Calculated properties

Calculations on the gas-phase reaction SiH3OH → SiHOH + H2 with optB88-vdW//PBE0-D3(BJ) (remark: the same calculation in ωB97M-V missed its lab check on main-group barriers) yield an activation enthalpy at 298 K (one step) of 242.8 kJ/mol.

With PBE0-D3(BJ), we obtain for the gas-phase reaction GeEt2 → GeHEt + C2H4 (remark: not checked against measurements; the saddle lies below the separated products) an enthalpy of activation at 298 K (one step) of 63.7 kJ/mol and a ΔS^‡ for one step at 298 K, 1 bar of -13 J/(mol K).

Calculations on the gas-phase oxidative addition Mo(CH2CHCH2)Cp(CO) + NH3 → MoH(CH2CHCH2)(NH2)Cp(CO) with PBE0-D3(BJ)//ωB97X-D3(BJ) (remark: the same calculation in ωB97M-V missed its lab check on activation energies) yield a ΔH‡(298 K) relative to separated reactants on the singlet surface of 21.0 kJ/mol.

With PW6B95-D3(BJ)//ωB97X-D3(BJ), we obtain for the gas-phase abstraction Ir(MeCp)(chd) + H → Ir(cyclo[C(CH2)CHCHCHCH])(chd) + H2 (chd: 1,3-cyclohexadiene) (remark: the same calculation in ωB97M-V missed its lab check on activation energies) a ΔH‡(298 K) relative to separated reactants on the doublet surface of 18.7 kJ/mol.

Calculations on the gas-phase reaction Hf(CH3)2Cp2 → Hf(cyclo[CCHCHCHCH])(CH3)Cp + CH4 with rev-vdW-DF2//PBE0-D3(BJ) (remark: the same calculation in ωB97M-V missed its lab check on main-group barriers) yield an activation enthalpy at 298 K (one step) of 220.8 kJ/mol.

With rev-vdW-DF2//PBE0-D3(BJ), we obtain for the gas-phase reaction AlHBr2 → AlBr + HBr (remark: the same calculation in ωB97M-V missed its lab check on main-group barriers) an activation enthalpy at 298 K (one step) of 221.2 kJ/mol.

With PBE0-D3(BJ)//ωB97X-D3(BJ), we obtain for the gas-phase silylation Nb(CH3)3Cl2 + SiH4 → Nb(SiH3)(CH3)3Cl + HCl (remark: not checked against measurements) a ΔH‡(298 K) relative to separated reactants on the singlet surface of 151.6 kJ/mol.

With ωB97M(2)//PBE0-D3(BJ), we obtain for the gas-phase reaction Pb(NEtMe)2 → Pb(NHMe)(NEtMe) + C2H4 (remark: not checked against measurements) an enthalpy of activation at 298 K (one step) of 250.0 kJ/mol.

With PBE0-D3(BJ), we obtain for the gas-phase reaction Zn(C2H5)Br → ZnHBr + C2H4 (remark: the same calculation in ωB97M-V missed its lab check on main-group barriers) an activation enthalpy at 298 K (one step) of 210.8 kJ/mol and an activation entropy ΔS‡ at 298 K, 1 bar, one step of -9 J/(mol K).

Calculations on the gas-phase reaction NbHCl4 → NbCl3 + HCl with PBE0-D3(BJ)//ωB97M-V (remark: not checked against measurements; the products need a change of spin) yield an enthalpy of activation at 298 K (one step) of 172.3 kJ/mol.

With CCSD(T)//PBE0-D3(BJ), we obtain for the gas-phase reaction BiH2(NEtMe) → BiH2(NHMe) + C2H4 (remark: not checked against measurements) an enthalpy of activation at 298 K (one step) of 246.8 kJ/mol.

With r2SCAN-D4//PBE0-D3(BJ), we obtain for the gas-phase reaction La(OiPr)3 → La(OH)(OiPr)2 + propene (remark: not checked against measurements) an enthalpy of activation at 298 K (one step) of 263.1 kJ/mol.

Calculations on the gas-phase reaction Zr(NMe2)3(OEt) → Zr(NMe2)3(OH) + C2H4 with PBE0-D3(BJ) (remark: not checked against measurements) yield an enthalpy of activation at 298 K (one step) of 272.4 kJ/mol and a ΔS^‡ for one step at 298 K, 1 bar of -5 J/(mol K).

Calculations on the gas-phase reaction Ti(NEtMe)(OMe)3 → TiH(OMe)3 + MeN=CHMe with PBE0-D3(BJ) (remark: not checked against measurements) yield an enthalpy of activation at 298 K (one step) of 181.0 kJ/mol and a ΔS^‡ for one step at 298 K, 1 bar of -23 J/(mol K).

With PBE0-D3(BJ), we obtain for the gas-phase reaction Si(vinyl)F3 → SiHF3 + C2H2 (remark: not checked against measurements) an enthalpy of activation at 298 K (one step) of 373.6 kJ/mol and a ΔS^‡ for one step at 298 K, 1 bar of -7 J/(mol K).

With ωB97M(2)//PBE0-D3(BJ), we obtain for the gas-phase reaction Al(NiPr2)3 → AlH(NiPr2)2 + iPrN=CMe2 (remark: not checked against measurements) an enthalpy of activation at 298 K (one step) of 140.0 kJ/mol.